DFT results

*CH3CH(CH3)CH3 → *CH3C(CH3)CH3 + *H on the N/Ti-terminated TiN(100) facet by harmonic transition-state theory on rev-vdW-DF2 (remark: this method missed its lab check on barriers) => log10 of the forward rate constant in s⁻¹ at 200 °C -3.9, log10 of the forward rate constant in s⁻¹ at 300 °C -1.3, log10 of the forward rate constant in s⁻¹ at 400 °C 0.6, log10 of the site-normalized backward rate constant in s⁻¹ at unit coverages, 300 °C 8.0, base-10 logarithm of the reactive sticking coefficient at 300 °C -13.2
clean W(110) surface after uptake of 28.3 F atoms/nm², removal of one surface atom as WF5(g), cell area 0.85 nm² by RPBE//r²SCAN+rVV10 (remark: not checked against measurements; a rebuilt layer, which a real surface needn't reach; an upper bound) => minimum removal energy over the sites sampled, any ligands coming from the surface 0.93 eV
Ge dangling bond with three Ge back-bonds in the near-interface region of Ge(001) covered by Al2O3, 0.7 Å into the Ge from interface 1, the upper (001) face of Ge against Al2O3, total charge +1, reaction: among the atoms of Ge-H + H in a bond of the channel, a step that breaks Ge-Ge, Ge-H, Ge-O and Ge-H and forms Ge-Ge, Ge-O and O-H by HSE06 + transition-state theory with a kT/h prefactor (remark: one path at one site in one model; a more direct path may be much lower; an end point may not be fully relaxed; more than one step, with one saddle converged; the path dips below its end; not checked against measurements) => common logarithm of the zero-point-corrected back-reaction rate in s⁻¹ at 125 °C -8.8, common logarithm of the zero-point-corrected back-reaction rate in s⁻¹ at 400 °C 0.3
the reaction CH2NH* → CH2* + NH* on Pt(111) by harmonic transition-state theory on r²SCAN+rVV10//rev-vdW-DF2 (remark: the same calculation in rev-vdW-DF2 missed its lab check on barriers) => log10 of the forward rate constant in s⁻¹ at 200 °C -4.9, log10 of the forward rate constant in s⁻¹ at 300 °C -1.6, log10 of the forward rate constant in s⁻¹ at 400 °C 0.7, log10 of the site-normalized backward rate constant in s⁻¹ at unit coverages, 300 °C -2.7, base-10 logarithm of the reactive sticking coefficient at 300 °C -3.7
Pbcn Hf0.5Zr0.5O2 with Sn on 6.25% of cation sites and uncompensated O vacancies on 1.56% of O sites, fully relaxed, single Hf15Zr15Sn2O63 SQS by HSE06 on r²SCAN+rVV10 geometries (remark: not checked against measurements) => total energy relative to the ferroelectric orthorhombic phase (Pca21) 12.0 meV per formula unit
Hf0.5Zr0.5O2 with the monoclinic P21/c structure, Cr acceptors on 18.8% of the cation sublattice, O-site vacancies (4.69%) providing charge compensation, fully relaxed, single Hf13Zr13Cr6O61 SQS by DFT (LDA) (remark: not checked against measurements) => pseudocubic lattice parameter, shortest axis 5.044 angstrom, intermediate pseudo-cubic cell parameter 5.062 angstrom, longest pseudocubic lattice parameter 5.205 angstrom
stack of MoSe2, MoSe2 and WSe2 (bottom to top) in AbA BcB AbA stacking, stacking order: bottom → top, anions: uppercase, in-plane lattices: strained to match by DFT (LDA) (remark: not checked against measurements) => E_VBM − E_vac (top side) -5.122 eV, CBM energy referenced to the top-surface vacuum level -4.153 eV
pristine Ru(0001), reaction [I]* + Hf(NMe2)4 → NMe2* + [I]Hf(NMe2)3* (Hf(NMe2)4 = tetrakis(dimethylamido)hafnium) at a full inhibitor layer of iodoethane (bound by EtI → C2H4* + I* + ½ H2; 2.5 per nm²), less one molecule per cell,, 1.57 nm² supercell, gas pressure 10 Pa by transition-state theory on r²SCAN+rVV10 (remark: not checked against measurements; the product can fall back, so it assumes a further step that takes 1 s; with estimated vibrations) => log10 of the net rate per site in s⁻¹ at 150 °C, ignoring competing reactions -6.8, log10 of the net rate per site in s⁻¹ at 250 °C, ignoring competing reactions -9.3, log10 of the net rate per site in s⁻¹ at 350 °C, ignoring competing reactions -11.0
Al4Ca in No. 139, no grain boundaries, completely diffuse surface scattering, orientation average by RPBE + a Boltzmann size-effect model (remark: not checked against measurements; its bulk resistivity comes from a calculation that missed its lab check) => resistivity of a 5 nm wide square wire at 295 K 80.2 μΩ-cm, resistivity of a 10 nm wide square wire at 295 K 55.6 μΩ-cm, resistivity of a 20 nm wide square wire at 295 K 43.1 μΩ-cm, resistivity of a 50 nm wide square wire at 295 K 35.9 μΩ-cm
a 3-atom Mo cluster on Ir(111), lowest form found, unreacted with the surface by DFT-PBEsol (remark: the same calculation in r2SCAN+rVV10 missed its lab check) => cluster binding energy per atom vs. separated adatoms on the surface (positive = bound) 0.38 eV, detachment energy of one atom to an isolated adatom 1.18 eV, energy per metal atom referenced to the bulk phase of the metal 0.90 eV, binding energy per atom relative to free atoms (positive = bound) 6.22 eV
AlB2-type ZrB2, r2SCAN-optimized geometry by DFT-PBEsol => ⟨v_F⟩ 9.12 ×10⁵ m/s
InP(100)-(2×2), ending in P dimers with one H each, band of the P-H stretch of PH bonded to two In and P (4 modes per cell), 1.4 nm² cell by r²SCAN+rVV10 => average length of the bonds undergoing the stretching vibration 1.415 angstrom, Cartesian harmonic force constant k coupling the two atoms along their bond 20.2 eV/Å²
NiAl in No. 221, Ag diffusing by the vacancy mechanism, substitutional on the Al site, paired with V_Al by DFT (r2SCAN) => QTAIM charge of Ag in the ground-state configuration -0.52 e, magnetic moment of the silver atom in the minimum-energy configuration 0.0 μB, relaxation volume in the lowest-energy state -3.1 Å^3, d_min(Ag-Ni) in the lowest-energy configuration 2.59 angstrom, d_min(Ag-Al) in the lowest-energy configuration 2.72 angstrom
SiH4* dissociation to SiH3* + H* on N(CH3)2/Mo(110) with 4.5 N(CH3)2 species/nm², A = 1.12 nm² by rev-vdW-DF2 (remark: this method missed its lab check on clean surfaces' barriers; the layer rearranges into a higher form than its reference, and a lower one may exist; the clean surface's value is doubtful) => transition-state energy relative to that on the clean surface, both referenced to the gas phase 1.59 eV
amorphous Si3N4 with 4.3 NH2 and 4.3 NH per nm², reaction N-H* + SiMe3(NEt2) → N-SiMe3* + HNEt2 (SiMe3(NEt2) = (diethylamino)trimethylsilane), 1.16 nm² cell, gas at 10 Pa by transition-state theory on ωB97M-V//r²SCAN+rVV10 (remark: not checked against measurements; its edge-sharing tetrahedra may be unusually reactive; one patch of a glass that a learned potential made; the slab has a lower form) => k_B T² d ln k_des/dT for the gaseous product at 250 °C 0.58 eV, common logarithm of k_des in s⁻¹ for the volatile product at 250 °C 11.5
amorphous organosilicate dielectric (SiCOH) with a CH2 bridge fraction of 0.25 (model composition Si32C16O48H32), one Kr atom, TS at the diffusion bottleneck of one supercell, ring containing 8 Si, 2 C and 6 O, centred 1.7 Å from the nearest atom of the undistorted network, closest approach Kr···H 2.77 Å by r²SCAN+rVV10 (remark: the glass is a bond-switching model) => harmonic wavenumber ν̃ of the highest-frequency guest mode in a rigid glass matrix 150 cm^-1, 2nd highest harmonic vibrational wavenumber of the guest in the rigid glass 80 cm^-1
low quartz (SiO2), substitutional F impurity at the O site complexed with a H interstitial defect, lowest-energy configuration for each charge state by hybrid DFT (HSE06) (remark: the pair may not be bound; not checked against measurements) => thermodynamic transition level ε(0/-2) relative to the valence band maximum at a hydrostatic volumetric strain of -1.5% 7.285 eV, thermodynamic transition level ε(0/-2) relative to the valence band maximum at a hydrostatic volumetric strain of +1.5% 7.309 eV, thermodynamic transition level ε(0/-2) relative to the valence band maximum under -2% biaxial strain in the (001) plane 7.258 eV, thermodynamic transition level ε(0/-2) relative to the valence band maximum under +2% biaxial strain in the (001) plane 7.322 eV, Fermi level above E_V at which the stable charge state changes between 0 and -2, for the lowest-energy defect orientation at -1% strain under uniaxial stress along [100] 7.301 eV, Fermi level above E_V at which the stable charge state changes between 0 and -2, for the lowest-energy defect orientation at +1% strain under uniaxial stress along [100] 7.300 eV
cubic SnP by r²SCAN + Boltzmann transport with electron-phonon scattering (remark: this method missed its lab check) => resistivity due to electron-phonon scattering at 295 K 9.08 μΩ-cm, λ_mfp at 295 K, from ρλ/ρ_e-ph 10.1 nm
gaseous CrOCl2, name: dichlorooxochromium by PBE0-D3(BJ)//ωB97X-D3(BJ) (remark: not checked against measurements) => vertical ionization energy 10.72 eV, adiabatic ionization potential 10.55 eV, EA_vert 2.47 eV, adiabatic electron affinity (AEA) 2.91 eV, vertical detachment energy (VDE) of the anion 3.31 eV
gallium and scandium co-doped monoclinic Hf0.5Zr0.5O2 (P21/c) on 3.12% and 3.12% of cation sites respectively, with 1.56% of O sites vacant for charge compensation, fully relaxed, single Hf15Zr15GaScO63 SQS by r²SCAN+rVV10 => mean atomic charge of Ga from Bader analysis 2.00 e, mean atomic charge of Hf from Bader analysis 2.72 e, mean atomic charge of Zr from Bader analysis 2.68 e, mean atomic charge of Sc from Bader analysis 2.12 e, mean atomic charge of O from Bader analysis -1.35 e
Al-terminated L12 Al3Sc(100) with one adsorbed H atom per cell, periodic surface cell of 134 Å² by DFT (r2SCAN) => mean Al-H bond length between added atoms and substrate 1.81 angstrom
ZnO, substitutional Sb impurity at the Zn site, charge +2, spin 1/2, about C3v symmetry, nucleus: O with 4 Zn at 1.97 to 2.05 Å, 3.11 Å from the atom with the most spin by DD-PBE0 on HSE06 geometries (remark: this charge is never the stable one) => isotropic part of the ¹⁷O hyperfine tensor -11.7 MHz, oxygen-17 anisotropic hyperfine constant b, defined by A∥ = a + 2b -2.62 MHz, ¹⁷O quadrupolar coupling constant C_Q 0.38 MHz, spin-up minus spin-down electron count in the atom's Voronoi cell 0.017 electrons
hydroxylated α-Al2O3(0001) with a bridging OH density of 15.3 nm⁻², cell's unreacted O-H bonds (19, held in place) around the step O-MoF5* + H2O → O-MoF4(OH)* + HF (earlier: MoF6 binds at O-H and loses F as HF), simulation cell of 1.4 nm² by PBEsol Born charges (remark: not checked against measurements; rough, from few k-points) => ΣI_IR of their stretches (before the step, E ∥ surface normal) 244 km/mol
TaSi2 in No. 180, substitutional Mg impurity at the Si site by optB86b-vdW on r²SCAN geometries (remark: not checked against measurements) => solution energy of Mg relative to bulk Mg and bulk Si 1.19 eV